DFT results

B for Si in plane 4 (site 1, with 4 Si as neighbours) at a contact of amorphous Ti0.50Si0.50 on Si, sample 26 was studied in a tunnelling model on HSE06+SOC, where its log10(contact resistivity in ohm-cm²) equals -9.03.